Simulation summary

Crystal, Symmetry, Functional, Result
MgTi4O8, #1, r2SCAN+U, "electrons per atom (filled shells, Ti 3d) 2.0; band centre from the valence band top (filled shells, Ti 3d) -4.81 eV; electrons per atom (filled shells, O 2p) 5.0; band centre from the valence band top (filled shells, O 2p) -5.14 eV"
B2 AgCd, -, r2SCAN, "electrons per atom (filled shells, Ag 4d) 9.9; band centre from the Fermi level (filled shells, Ag 4d) -5.18 eV; electrons per atom (filled shells, Cd 4d) 10; band centre from the Fermi level (filled shells, Cd 4d) -9.44 eV"
AgHg2InSe4, #8, r2SCAN+rVV10, "electrons per atom (filled shells, Ag 4d) 9.8; band centre from the Fermi level (filled shells, Ag 4d) -3.47 eV; electrons per atom (filled shells, Hg 5d) 10; band centre from the Fermi level (filled shells, Hg 5d) -6.97 eV; electrons per atom (filled shells, In 5s) 1.0; band centre from the Fermi level (filled shells, In 5s) -6.60 eV"
Ca2IrAu, #123, r2SCAN, "electrons per atom (filled shells, Ir 5d) 8.7; band centre from the Fermi level (filled shells, Ir 5d) -1.75 eV; electrons per atom (filled shells, Au 5d) 9.9; band centre from the Fermi level (filled shells, Au 5d) -4.73 eV"
C8H9BrF3NO, #1, r2SCAN+rVV10, "electrons per atom (filled shells, N 2p) 3.7; band centre from the valence band top (filled shells, N 2p) -5.49 eV; electrons per atom (filled shells, Br 4p) 5.1; band centre from the valence band top (filled shells, Br 4p) -1.93 eV; electrons per atom (filled shells, F 2p) 5.1; band centre from the valence band top (filled shells, F 2p) -6.02 eV"
Rb3NaU3S8, #166, r2SCAN+rVV10, "electrons per atom (filled shells, Rb 4p) 6.0; band centre from the valence band top (filled shells, Rb 4p) -11.64 eV; electrons per atom (filled shells, U 6d) 2.3; electrons per atom (filled shells, U 5f) 2.9; band centre from the valence band top (filled shells, U 5f) -0.96 eV; electrons per atom (filled shells, S 3p) 4.7"
HfNb2In, #44, r2SCAN, "electrons per atom (filled shells, In 5p) 2.3; band centre from the Fermi level (filled shells, In 5p) -2.57 eV"
YScAl6, #187, r2SCAN, "electrons per atom (filled shells, Y 4d) 2.6; band centre from the Fermi level (filled shells, Y 4d) -2.32 eV; electrons per atom (filled shells, Sc 3d) 2.0; band centre from the Fermi level (filled shells, Sc 3d) -1.84 eV; electrons per atom (filled shells, Al 3p) 2.1; band centre from the Fermi level (filled shells, Al 3p) -3.39 eV"
Y3RhPd2, #123, r2SCAN, "electrons per atom (filled shells, Y 4d) 2.0; band centre from the Fermi level (filled shells, Y 4d) -2.52 eV; electrons per atom (filled shells, Rh 4d) 8.4; band centre from the Fermi level (filled shells, Rh 4d) -2.46 eV; electrons per atom (filled shells, Pd 4d) 9.3; band centre from the Fermi level (filled shells, Pd 4d) -3.49 eV"
C17H17N3O2S, #4, r2SCAN+rVV10, "electrons per atom (filled shells, N 2p) 3.1; band centre from the valence band top (filled shells, N 2p) -4.67 eV; electrons per atom (filled shells, S 3p) 1.7; band centre from the valence band top (filled shells, S 3p) -6.97 eV"
Mg3RhIn3Ge2, P-62m, r2SCAN, "electrons per atom (filled shells, Rh 4d) 8.6; band centre from the Fermi level (filled shells, Rh 4d) -2.35 eV; electrons per atom (filled shells, In 5s) 1.2; band centre from the Fermi level (filled shells, In 5s) -5.92 eV; electrons per atom (filled shells, In 5p) 2.3; band centre from the Fermi level (filled shells, In 5p) -3.61 eV"
Nd(ClO4)3, #176, r2SCAN, "electrons per atom (filled shells, Nd 5d) 1.1; band centre from the valence band top (filled shells, Nd 5d) -5.22 eV; electrons per atom (filled shells, Cl 3p) 1.4; band centre from the valence band top (filled shells, Cl 3p) -7.34 eV; electrons per atom (filled shells, O 2p) 4.7; band centre from the valence band top (filled shells, O 2p) -2.74 eV"
Ca2WO5, #62, r2SCAN, "electrons per atom (filled shells, W 5d) 3.1; band centre from the valence band top (filled shells, W 5d) -4.29 eV; electrons per atom (filled shells, O 2p) 5.0; band centre from the valence band top (filled shells, O 2p) -2.18 eV"
MgHf4Co5, #123, r2SCAN, "electrons per atom (filled shells, Hf 5d) 3.2; band centre from the Fermi level (filled shells, Hf 5d) -2.63 eV; electrons per atom (filled shells, Co 3d) 7.8; band centre from the Fermi level (filled shells, Co 3d) -2.32 eV"
CuPO3, #57, r2SCAN+rVV10, "electrons per atom (filled shells, Cu 3d) 9.7; band centre from the valence band top (filled shells, Cu 3d) -1.21 eV; electrons per atom (filled shells, P 3p) 1.0; band centre from the valence band top (filled shells, P 3p) -8.23 eV; electrons per atom (filled shells, O 2p) 4.8; band centre from the valence band top (filled shells, O 2p) -5.95 eV"
C10H6CaN4O4, #141, r2SCAN+rVV10, "electrons per atom (filled shells, H 1s) 0.7; band centre from the valence band top (filled shells, H 1s) -5.91 eV"